Computed values

VPdPt2 (P4/mmm) / PBEsol / density of states within about 0.4 eV of the Fermi level 1.014 states/eV per atom / spin polarisation near the Fermi level 67.69 % / highest zone-centre vibration of the computed cell 236.0 cm⁻¹ / largest spin moment on one atom 1.342 μB / energy of mixing from VPt3 and VPd3 in the Pm-3m structure -16.23 meV/atom